- Na2BaMg(PO4)2 in No. 147, ion: Na, by: vacancy, directions: 1: r2SCAN (on a learned potential's structures, which DFT didn't relax again where its forces were small, with any size correction from that potential's own relaxations) migration barrier for Na by vacancies along the easiest path 1.68 eV